Task: estimate the r2SCAN+rVV10 result for a 6-atom Mo cluster on TiN(111), with a full layer of O in the places of the next N, and H on one O in three (lowest form found, unreacted with the surface) (remark: this method missed its lab check; rests on an intact structure that is metastable against reacting with the surface; an idealized termination).
Answer: −E<sub>form</sub> per atom of the adsorbed cluster, relative to isolated adatoms (positive = stable) 2.10 eV, E<sub>detach</sub> (one atom to an isolated adatom) 3.32 eV, energy per atom above the bulk-metal reference 2.63 eV, E<sub>b</sub>/n relative to isolated gas-phase atoms (positive = bound) 3.35 eV, energy to split into supported clusters of 4 and 2 atoms 4.04 eV and energy to split into supported clusters of 3 and 3 atoms 5.21 eV

Task: estimate the r2SCAN+rVV10 result for a 4-atom Al cluster on Si(111), with one H on each top Si atom (lowest form found, unreacted with the surface) (remark: this method missed its lab check; rests on an intact structure that is metastable against reacting with the surface; the flat form may be barely stable, or a saddle; the flat form isn't level).
Answer: −E<sub>form</sub> per atom of the adsorbed cluster, relative to isolated adatoms (positive = stable) 1.09 eV, E<sub>detach</sub> (one atom to an isolated adatom) 2.13 eV, energy per atom above the bulk-metal reference 1.82 eV, E<sub>b</sub>/n relative to isolated gas-phase atoms (positive = bound) 1.92 eV and energy to split into supported clusters of 2 and 2 atoms 2.36 eV

Task: estimate the r2SCAN+rVV10 result for Ru4 cluster adsorbed on monolayer MoS<sub>2</sub> (most stable structure located, not reacted with the substrate) (remark: this method missed its lab check).
Answer: −E<sub>form</sub> per atom of the adsorbed cluster, relative to isolated adatoms (positive = stable) 1.10 eV, E<sub>detach</sub> (one atom to an isolated adatom) 1.90 eV, energy per atom above the bulk-metal reference 2.73 eV and E<sub>b</sub>/n relative to isolated gas-phase atoms (positive = bound) 3.94 eV

Task: estimate the PBEsol result for a 2-atom Ir cluster on hydroxylated monoclinic HfO2(-111), with 2.3 terminal OH and 2.3 bridging OH per nm² (lowest form found, including any reaction with the surface) (remark: the same calculation in r2SCAN+rVV10 missed its lab check; it reacts with the surface, and a lower structure may well be missing).
Answer: −E<sub>form</sub> per atom of the adsorbed cluster, relative to isolated adatoms (positive = stable) 0.77 eV, energy per atom above the bulk-metal reference 3.42 eV and E<sub>b</sub>/n relative to isolated gas-phase atoms (positive = bound) 4.95 eV

Task: estimate the PBEsol result for a 4-atom Nb cluster on W(110) (lowest form found, unreacted with the surface) (remark: the same calculation in r2SCAN+rVV10 missed its lab check).
Answer: −E<sub>form</sub> per atom of the adsorbed cluster, relative to isolated adatoms (positive = stable) 0.51 eV, E<sub>detach</sub> (one atom to an isolated adatom) 0.85 eV, energy per atom above the bulk-metal reference 0.11 eV and energy to split into supported clusters of 2 and 2 atoms 1.05 eV

Task: estimate the PBEsol result for a 3-atom molybdenum nucleus on the clean α-Al<sub>2</sub>O<sub>3</sub>(0001) surface (most stable structure located, not reacted with the substrate) (remark: the same calculation in r2SCAN+rVV10 missed its lab check; the flat form isn't level).
Answer: −E<sub>form</sub> per atom of the adsorbed cluster, relative to isolated adatoms (positive = stable) 2.58 eV, E<sub>detach</sub> (one atom to an isolated adatom) 3.88 eV, energy per atom above the bulk-metal reference 2.94 eV and E<sub>b</sub>/n relative to isolated gas-phase atoms (positive = bound) 4.18 eV

Task: estimate the RPBE result for Ag5 cluster adsorbed on the bare WC(0001) surface with W termination (most stable structure located, not reacted with the substrate) (remark: the same calculation in r2SCAN+rVV10 missed its lab check).
Answer: −E<sub>form</sub> per atom of the adsorbed cluster, relative to isolated adatoms (positive = stable) -0.01 eV, energy per atom above the bulk-metal reference -0.15 eV, E<sub>b</sub>/n relative to isolated gas-phase atoms (positive = bound) 2.17 eV and energy to split into supported clusters of 3 and 2 atoms 0.18 eV

Q: What does rev-vdW-DF2 give for Ir2 adsorbed on CH<sub>3</sub>-terminated α-cristobalite SiO<sub>2</sub>(101) (4.9 Si-CH<sub>3</sub>/nm²) (most stable structure located, not reacted with the substrate) (remark: the same calculation in r2SCAN+rVV10 missed its lab check; rests on an intact structure that is metastable against reacting with the surface)?
A: The −E<sub>form</sub> per atom of the adsorbed cluster, relative to isolated adatoms (positive = stable) is 2.43 eV, the E<sub>detach</sub> (one atom to an isolated adatom) is 4.86 eV, the energy per atom above the bulk-metal reference is 4.82 eV and the E<sub>b</sub>/n relative to isolated gas-phase atoms (positive = bound) is 2.89 eV.

Task: estimate the rev-vdW-DF2 result for Ta3 cluster adsorbed on graphene (most stable structure located, not reacted with the substrate) (remark: the same calculation in r2SCAN+rVV10 missed its lab check).
Answer: −E<sub>form</sub> per atom of the adsorbed cluster, relative to isolated adatoms (positive = stable) 2.85 eV, E<sub>detach</sub> (one atom to an isolated adatom) 5.05 eV, energy per atom above the bulk-metal reference 3.74 eV and E<sub>b</sub>/n relative to isolated gas-phase atoms (positive = bound) 4.52 eV

Task: estimate the rev-vdW-DF2 result for a cluster of 6 rhodium atoms on a bare (10-10)-oriented wurtzite ZnO substrate (most stable structure located, not reacted with the substrate) (remark: the same calculation in r2SCAN+rVV10 missed its lab check; rests on an intact structure that is metastable against reacting with the surface).
Answer: −E<sub>form</sub> per atom of the adsorbed cluster, relative to isolated adatoms (positive = stable) 1.68 eV, E<sub>detach</sub> (one atom to an isolated adatom) 2.14 eV, energy per atom above the bulk-metal reference 1.88 eV, E<sub>b</sub>/n relative to isolated gas-phase atoms (positive = bound) 4.23 eV, energy to split into supported clusters of 4 and 2 atoms 2.89 eV and energy to split into supported clusters of 3 and 3 atoms 2.78 eV

Q: What does r2SCAN+rVV10 give for Ir5 cluster adsorbed on monolayer MoSe<sub>2</sub> (most stable structure located, not reacted with the substrate) (remark: this method missed its lab check; rests on an intact structure that is metastable against reacting with the surface)?
A: The −E<sub>form</sub> per atom of the adsorbed cluster, relative to isolated adatoms (positive = stable) is 1.65 eV, the E<sub>detach</sub> (one atom to an isolated adatom) is 2.82 eV and the energy to split into supported clusters of 3 and 2 atoms is 4.10 eV.

Q: What does r2SCAN+rVV10 give for a 5-atom Co cluster on Cu(111) (lowest form found, unreacted with the surface) (remark: this method missed its lab check)?
A: The −E<sub>form</sub> per atom of the adsorbed cluster, relative to isolated adatoms (positive = stable) is 0.55 eV, the E<sub>detach</sub> (one atom to an isolated adatom) is 0.88 eV, the E<sub>b</sub>/n relative to isolated gas-phase atoms (positive = bound) is 3.69 eV and the energy to split into supported clusters of 3 and 2 atoms is 1.28 eV.

Q: What does rev-vdW-DF2 give for 3-atom Ti nanocluster on adsorbate-free beta-Si<sub>3</sub>N<sub>4</sub>(0001) (putative global minimum, including any reaction with the surface) (remark: the same calculation in r2SCAN+rVV10 missed its lab check; it reacts with the surface, and a lower structure may well be missing; the surface is metastable, as it has a lower form)?
A: The −E<sub>form</sub> per atom of the adsorbed cluster, relative to isolated adatoms (positive = stable) is -0.37 eV, the energy per atom above the bulk-metal reference is -1.00 eV and the E<sub>b</sub>/n relative to isolated gas-phase atoms (positive = bound) is 6.38 eV.

Q: What does r2SCAN+rVV10 give for a 6-atom Pt cluster on Ti(0001) (lowest form found, unreacted with the surface) (remark: this method missed its lab check; a larger cell may hold a lower, longer shape; the slab's magnetism may be an artefact)?
A: The −E<sub>form</sub> per atom of the adsorbed cluster, relative to isolated adatoms (positive = stable) is 0.21 eV, the E<sub>detach</sub> (one atom to an isolated adatom) is 0.24 eV, the energy per atom above the bulk-metal reference is -1.30 eV, the E<sub>b</sub>/n relative to isolated gas-phase atoms (positive = bound) is 7.41 eV, the energy to split into supported clusters of 4 and 2 atoms is 0.39 eV and the energy to split into supported clusters of 3 and 3 atoms is 0.32 eV.

Task: estimate the rev-vdW-DF2 result for a 3-atom In cluster on bare AlN(10-10) (lowest form found, unreacted with the surface) (remark: the same calculation in r2SCAN+rVV10 missed its lab check; a cluster changed between flat and heaped in this method).
Answer: −E<sub>form</sub> per atom of the adsorbed cluster, relative to isolated adatoms (positive = stable) 0.28 eV, E<sub>detach</sub> (one atom to an isolated adatom) 0.61 eV and E<sub>b</sub>/n relative to isolated gas-phase atoms (positive = bound) 2.27 eV

Q: What does r2SCAN+rVV10 give for In ad-cluster of 6 atoms on Al(111) (most stable structure located, not reacted with the substrate) (remark: this method missed its lab check; a larger cell may hold a lower, longer shape)?
A: The −E<sub>form</sub> per atom of the adsorbed cluster, relative to isolated adatoms (positive = stable) is 0.27 eV, the E<sub>detach</sub> (one atom to an isolated adatom) is 0.44 eV, the E<sub>b</sub>/n relative to isolated gas-phase atoms (positive = bound) is 2.68 eV, the energy to split into supported clusters of 4 and 2 atoms is 0.52 eV and the energy to split into supported clusters of 3 and 3 atoms is 0.57 eV.

Task: estimate the r2SCAN+rVV10 result for a 4-atom Pt cluster on Ag(111) (lowest form found, unreacted with the surface) (remark: this method missed its lab check; rests on an intact structure that is metastable against reacting with the surface).
Answer: −E<sub>form</sub> per atom of the adsorbed cluster, relative to isolated adatoms (positive = stable) 0.72 eV, E<sub>detach</sub> (one atom to an isolated adatom) 1.07 eV, energy per atom above the bulk-metal reference 1.35 eV, E<sub>b</sub>/n relative to isolated gas-phase atoms (positive = bound) 4.76 eV and energy to split into supported clusters of 2 and 2 atoms 1.44 eV

Q: What does RPBE give for 3-atom Pt cluster on clean W<sub>2</sub>N(001) in the tetragonal β-Mo<sub>2</sub>N structure type (most stable structure located, not reacted with the substrate) (remark: the same calculation in r2SCAN+rVV10 missed its lab check; a much lower form may have been missed; rests on an intact structure that is metastable against reacting with the surface; the surface is metastable, as it has a lower form; the flat form isn't level)?
A: The −E<sub>form</sub> per atom of the adsorbed cluster, relative to isolated adatoms (positive = stable) is -0.35 eV, the energy per atom above the bulk-metal reference is -0.36 eV and the E<sub>b</sub>/n relative to isolated gas-phase atoms (positive = bound) is 5.19 eV.

Q: What does PBEsol give for a 3-atom Rh cluster on Ru(0001), with a full layer of H in fcc hollows (lowest form found, including any reaction with the surface) (remark: the same calculation in r2SCAN+rVV10 missed its lab check; it reacts with the surface, and a lower structure may well be missing)?
A: The −E<sub>form</sub> per atom of the adsorbed cluster, relative to isolated adatoms (positive = stable) is 0.75 eV, the energy per atom above the bulk-metal reference is 1.05 eV and the E<sub>b</sub>/n relative to isolated gas-phase atoms (positive = bound) is 5.62 eV.

Q: What does HSE06+D3(BJ)//r2SCAN+rVV10 give for a cluster of 4 Ag atoms on a single layer of 1T-HfS<sub>2</sub> (most stable structure located, not reacted with the substrate) (remark: the same calculation in r2SCAN+rVV10 missed its lab check; the program warned about an electronic state)?
A: The −E<sub>form</sub> per atom of the adsorbed cluster, relative to isolated adatoms (positive = stable) is 0.40 eV, the E<sub>b</sub>/n relative to isolated gas-phase atoms (positive = bound) is 1.79 eV and the energy to split into supported clusters of 2 and 2 atoms is 1.71 eV.

Q: What does PBEsol give for Mo ad-cluster of 6 atoms on Rh(111) (most stable structure located, not reacted with the substrate) (remark: the same calculation in r2SCAN+rVV10 missed its lab check)?
A: The −E<sub>form</sub> per atom of the adsorbed cluster, relative to isolated adatoms (positive = stable) is 0.48 eV, the E<sub>detach</sub> (one atom to an isolated adatom) is 0.60 eV, the energy per atom above the bulk-metal reference is 0.98 eV, the E<sub>b</sub>/n relative to isolated gas-phase atoms (positive = bound) is 6.14 eV and the energy to split into supported clusters of 3 and 3 atoms is 0.72 eV.

Task: estimate the RPBE result for the clean TiC(100) surface with an adsorbed Ru_3 cluster (most stable structure located, not reacted with the substrate) (remark: the same calculation in r2SCAN+rVV10 missed its lab check; rests on an intact structure that is metastable against reacting with the surface; a cluster reacted with the surface in this method).
Answer: −E<sub>form</sub> per atom of the adsorbed cluster, relative to isolated adatoms (positive = stable) 0.52 eV, energy per atom above the bulk-metal reference 1.70 eV and E<sub>b</sub>/n relative to isolated gas-phase atoms (positive = bound) 4.27 eV

Q: What does RPBE give for the clean ZrN(100) surface with an adsorbed Ru_4 cluster (most stable structure located, not reacted with the substrate) (remark: the same calculation in r2SCAN+rVV10 missed its lab check)?
A: The −E<sub>form</sub> per atom of the adsorbed cluster, relative to isolated adatoms (positive = stable) is 0.43 eV, the energy per atom above the bulk-metal reference is 1.57 eV, the E<sub>b</sub>/n relative to isolated gas-phase atoms (positive = bound) is 4.41 eV and the energy to split into supported clusters of 2 and 2 atoms is 0.67 eV.

Q: What does PBEsol give for the clean GaN(10-10) surface with an adsorbed Sb_4 cluster (most stable structure located, not reacted with the substrate) (remark: the same calculation in r2SCAN+rVV10 missed its lab check)?
A: The −E<sub>form</sub> per atom of the adsorbed cluster, relative to isolated adatoms (positive = stable) is 1.08 eV, the E<sub>detach</sub> (one atom to an isolated adatom) is 1.96 eV, the E<sub>b</sub>/n relative to isolated gas-phase atoms (positive = bound) is 3.51 eV and the energy to split into supported clusters of 2 and 2 atoms is 0.87 eV.

Q: What does PBEsol give for a 3-atom W cluster on Pt(111) (lowest form found, unreacted with the surface) (remark: the same calculation in r2SCAN+rVV10 missed its lab check)?
A: The −E<sub>form</sub> per atom of the adsorbed cluster, relative to isolated adatoms (positive = stable) is 0.41 eV, the E<sub>detach</sub> (one atom to an isolated adatom) is 1.31 eV, the energy per atom above the bulk-metal reference is 1.68 eV and the E<sub>b</sub>/n relative to isolated gas-phase atoms (positive = bound) is 7.47 eV.

Q: What does rev-vdW-DF2 give for Al4 cluster adsorbed on monolayer WSe<sub>2</sub> (most stable structure located, not reacted with the substrate) (remark: the same calculation in r2SCAN+rVV10 missed its lab check)?
A: The −E<sub>form</sub> per atom of the adsorbed cluster, relative to isolated adatoms (positive = stable) is 0.85 eV, the E<sub>detach</sub> (one atom to an isolated adatom) is 1.76 eV, the energy per atom above the bulk-metal reference is 1.42 eV, the E<sub>b</sub>/n relative to isolated gas-phase atoms (positive = bound) is 1.93 eV and the energy to split into supported clusters of 2 and 2 atoms is 2.24 eV.

Q: What does r2SCAN+rVV10 give for W ad-cluster of 2 atoms on Ir(111) (most stable structure located, not reacted with the substrate) (remark: this method missed its lab check)?
A: The −E<sub>form</sub> per atom of the adsorbed cluster, relative to isolated adatoms (positive = stable) is -0.13 eV, the E<sub>detach</sub> (one atom to an isolated adatom) is -0.26 eV, the energy per atom above the bulk-metal reference is 1.82 eV and the E<sub>b</sub>/n relative to isolated gas-phase atoms (positive = bound) is 6.53 eV.

Task: estimate the r2SCAN+rVV10 result for Mo2 supported on (2×1)-reconstructed Si<sub>0.5</sub>Ge<sub>0.5</sub>(100) with a single H bonded to each atom of every surface dimer (putative global minimum, including any reaction with the surface) (remark: this method missed its lab check; an atom lies within the surface; includes the cost of raising sunken adatoms to the surface; it reacts with the surface, and a lower structure may well be missing).
Answer: −E<sub>form</sub> per atom of the adsorbed cluster, relative to isolated adatoms (positive = stable) 1.11 eV

Task: estimate the PBEsol result for a supported Ag_3 cluster on θ-TaN(0001) terminated by a complete NH layer at the next N positions (most stable structure located, not reacted with the substrate) (remark: the same calculation in r2SCAN+rVV10 missed its lab check; an idealized termination).
Answer: −E<sub>form</sub> per atom of the adsorbed cluster, relative to isolated adatoms (positive = stable) 1.01 eV, E<sub>detach</sub> (one atom to an isolated adatom) 1.40 eV, energy per atom above the bulk-metal reference 1.57 eV and E<sub>b</sub>/n relative to isolated gas-phase atoms (positive = bound) 1.52 eV

Task: estimate the r2SCAN+rVV10 result for 3-atom W nanocluster on adsorbate-free beta-Mo<sub>2</sub>N(001) (most stable structure located, not reacted with the substrate) (remark: this method missed its lab check; rests on an intact structure that is metastable against reacting with the surface; the slab's magnetism may be an artefact).
Answer: −E<sub>form</sub> per atom of the adsorbed cluster, relative to isolated adatoms (positive = stable) 0.69 eV, E<sub>detach</sub> (one atom to an isolated adatom) 1.39 eV, energy per atom above the bulk-metal reference 2.34 eV and E<sub>b</sub>/n relative to isolated gas-phase atoms (positive = bound) 6.01 eV

Task: estimate the rev-vdW-DF2 result for a 2-atom Mo cluster on monolayer h-BN (lowest form found, unreacted with the surface) (remark: the same calculation in r2SCAN+rVV10 missed its lab check; a cluster changed between flat and heaped in this method; the flat form isn't level).
Answer: −E<sub>form</sub> per atom of the adsorbed cluster, relative to isolated adatoms (positive = stable) 2.20 eV, E<sub>detach</sub> (one atom to an isolated adatom) 4.39 eV, energy per atom above the bulk-metal reference 4.31 eV and E<sub>b</sub>/n relative to isolated gas-phase atoms (positive = bound) 2.45 eV

Task: estimate the PBEsol result for Bi ad-cluster of 4 atoms on Mo(110) (most stable structure located, not reacted with the substrate) (remark: the same calculation in r2SCAN+rVV10 missed its lab check; a much lower form may have been missed).
Answer: −E<sub>form</sub> per atom of the adsorbed cluster, relative to isolated adatoms (positive = stable) -0.11 eV, E<sub>detach</sub> (one atom to an isolated adatom) -0.19 eV, E<sub>b</sub>/n relative to isolated gas-phase atoms (positive = bound) 4.53 eV and energy to split into supported clusters of 2 and 2 atoms -0.26 eV